Calculated properties

[DFT-r2SCAN] BaTiSi₃O₉ [P6̄c2, No. 188]: static dielectric constant = 10.5
[DFT-r2SCAN] LuCuS₂ [R3m, No. 160]: static dielectric constant = 15.2
[DFT-r2SCAN] cubic Na₃SbS₄: static dielectric constant = 14.6
[r2SCAN+rVV10] YBr4O(ClO2) [Pc]: static dielectric constant = 9.7
[r2SCAN+rVV10] BaI₂ [Fm3̄m, No. 225]: static dielectric constant = 7.7
[r2SCAN+rVV10] SnGeTe₂ [R3m, No. 160]: static dielectric constant = 29.7
[DFT-r2SCAN] NaSCN [Pnma]: static dielectric constant = 4.7
[DFT-HSE06] Na2TiO3 [Imm2]: static dielectric constant = 11.9
[r2SCAN+rVV10] NaAsS2 [P21/c]: static dielectric constant = 8.8
[DFT-r2SCAN] NaBF₄ [I4₁/a, No. 88]: static dielectric constant = 6.0
[DFT-r2SCAN] BaCO3 [P63mc]: static dielectric constant = 7.6; vs experiment: BaCO3 (Pnma): static permittivity = 8.53 (291 K, at 200 kHz)
[DFT-r2SCAN] Pb₄MgIn₂O₈ [P1̄, No. 2]: static dielectric constant = 16.7